DFT results

C11H18N2O2 (P-1, no. 2) | HSE06 | calculated least direct gap 5.92 eV | calculated band gap with spin-orbit coupling 5.90 eV
KCuZrCl6 (P-31c, no. 163) | HSE06 | calculated least direct gap 2.64 eV | calculated band gap with spin-orbit coupling 2.61 eV